Task: estimate the r²SCAN molecular dynamics result for one impact of a neutral 5 eV Cl atom on free monolayer of h-BN (θ = 0°, impact point 0.1 Å from the uppermost B atom, impact parameter 0.10 Å to a top-level B and 1.38 Å to a top-level N, Ts = 0 K, depth positive below the highest host atom, negative above) (remark: one trajectory, not a mean).
Answer: r(projectile–nearest atom) at t = 118.5 fs 3.35 Å

Task: estimate the DD-PBE0 on HSE06 geometries result for the Li_Al–Y_Al complex in aluminium nitride (charge -1, spin 1/2, about Cs symmetry, nucleus: N with 3 Al at 1.82 to 1.84 Å and 1 Li at 1.95 Å, 3.08 Å from the atom with the most spin, mean of 2 alike).
Answer: a_iso(¹⁴N) 5.45 MHz, axial part b of the ¹⁴N hyperfine interaction (A∥ = a_iso + 2b) 3.31 MHz and Voronoi atomic spin population ρ 0.062 electrons

Task: estimate the LAK ΔSCF on r²SCAN geometries result for an In atom (neighbours O at 2.06, 2.12, 2.20 and 2.21 Å; H at 1.79 Å; nearest metal Zn at 3.25 Å; 1.79 Å from the defect) at an O vacancy holding one H (charge +1; as H on metal; the missing O was bonded to 4 In; nearest metals In at 2.1 Å, In at 2.2 Å, In at 2.4 Å, In at 2.8 Å and Zn at 3.7 Å) in amorphous In-Zn oxide (In:Zn = 2:1) (remark: not checked against measurements; a learned potential made the glass; the structure isn't a minimum in HSE06; without the cell's charged background, about 0.2 eV higher per unit of positive charge).
Answer: ΔEB(In 3d) with respect to the pristine-film In average 0.22 eV

Task: estimate the optB88-vdW//rev-vdW-DF2 result for RhO(1,1,1,5,5,5-hexafluoro-2,4-pentanedionate) on the Rh(100) surface (hfac: hexafluoroacetylacetonate) (remark: the same calculation in rev-vdW-DF2 missed its lab check).
Answer: energy of formation from Rh(s), H2O(g), CH4(g), HF(g) and H2(g) 8.42 eV